Formula, Space group, System, Functional, Remark, Result
Ba6 N6 O1 Os2, R-3, "neutral missing osmium atom (VOs), 30-atom cell", HSE03, -, net spin magnetisation per cell 2 Bohr magnetons; maximum site-projected spin moment 0.506 Bohr magnetons
Co3 Fe2 Mn1(101) surface, P4/mmm, 10.7 Å film, DFT-PBEsol, doubtful, spin polarization near the Fermi level -17.74 %
Te2 V1, P-3m1, "vanadium-site titanium (Ti(V)), 1 in 9", PBEsol+DMFT, -, highest long-lived on-site d-electron moment in the paramagnetic (PM) phase 1.274 Bohr magnetons; largest equal-time local magnetic moment of any d shell 2.214 Bohr magnetons
ε-InSe, P-6m2, "Bi substituting for Se (site 1 of 2), 1 in 16", rev-vdW-DF2, doubtful, net spin magnetisation per cell 0.256 Bohr magnetons; maximum site-projected spin moment 0.020 Bohr magnetons
C2 Ti1 W1, Pmm2, "neutral missing tungsten atom (VW), 32-atom cell", DFT (r2SCAN), -, density of states within about 0.4 eV of the Fermi energy 0.577 states/eV per atom
SrCu4Sn2, I4/mcm, "(101) surface, 8.4 Å film", DFT-PBEsol, -, WF 3.93 eV
Rh3Sn4, R-3m, -, DFT-PBEsol, -, density of states within about 0.2 eV of the Fermi energy 0.439 states/eV per atom; G_VRH 43.16 GPa; E_Hill 116.7 GPa; stiffness matrix element C11 168.9 GPa; stiffness matrix element C12 122.3 GPa; stiffness matrix element C13 102.7 GPa
Y4CuSn8, Pmm2, "La substituting for Y (site 2 of 4), 1 in 8", DFT (r2SCAN), -, density of states within about 0.4 eV of the Fermi energy 0.356 states/eV per atom
Au3Ag3Ga, P63/m, "(10-10) surface, 13.1 Å film", hybrid DFT (HSE06), -, calculated energy band gap 0.00 eV
I1 Mo2 S1 Se6 Ta2, Cm, far pair, r2SCAN+D3(BJ), -, E_int of the pair (< 0 for attraction) 0.170 eV
Ce1 Ge1 Ti1, I4/mmm, -, PBEsol+SOC, -, density of states within about 0.2 eV of the Fermi energy 2.872 states/eV per atom; maximum site-projected spin moment 0.557 Bohr magnetons; largest orbital moment magnitude on any atom 0.318 Bohr magnetons
C1 N4 Nb4 Ta1, I4mm, "neutral missing nitrogen atom (VN) (site 3 of 4), 50-atom cell, from the pure elements", DFT-PBEsol, -, E_f 1.70 eV
C4 Nb2 Si1 Ta1, P3m1, "carbon-site nitrogen (NC) (next to 3 Nb and 1 Si), 1 in 16", DFT-PBEsol, -, density of states within about 0.4 eV of the Fermi energy 0.428 states/eV per atom
Cr2 Pd1 V1, Ama2, -, DFT-PBEsol, -, formation energy 0.07 eV per atom
Mg2RhNiSb2, Ibam, "(010) surface, 12.4 Å film", HISS, doubtful: it includes the strain energy of another functional's geometry, surface energy per unit area 0.68 J m-2
As1 S6 Sb3, P21/m, "sheet, 1 layer", rVV10, -, formation energy -0.24 eV per atom
ordered Mg0.75Zn0.25Au(110) surface, P4/mmm, 11.5 Å film, r2SCAN+SOC, doubtful, density of states within about 0.2 eV of the Fermi energy 0.334 states/eV per atom
Ag1 As1 Li2 S4(100) surface, I-42m, 8.3 Å film, DFT (r2SCAN), -, surface energy per unit area 0.54 J m-2
La2PuB6C3, R-3m, -, DFT-PBEsol, not the ground state, net magnetic moment μ 0.40 μB per atom
H4 Ni1 Sr2, I4/mmm, -, DFT-PBEsol, -, volume per atom 13.8 Å^3/atom
Ba2 H6 Ru1, Fm-3m, "neutral missing ruthenium atom (VRu), 36-atom cell, from the pure elements", MACE-MPA-0 (machine-learned potential), -, E_f 4.35 eV
Au1 Ga1 Sr1 Zn2, Fmm2, -, DFT (r2SCAN), -, volume per atom 20.7 Å^3/atom
ordered In0.25Al0.75P, R3m, "indium-site titanium (TiIn), 1 in 4", PBEsol+SOC, -, net spin magnetisation per cell 1.004 Bohr magnetons; maximum site-projected spin moment 0.689 Bohr magnetons; largest orbital moment magnitude on any atom 0.027 Bohr magnetons
Ge1 Si2 Ti3 Zr3, P31m, "titanium-site tantalum (TaTi), 1 in 9", hybrid DFT (HSE06), -, density of states within about 0.4 eV of the Fermi energy 0.410 states/eV per atom